CoPd (C2/m) / DFT (PBE) / V/N 13 A^3/atom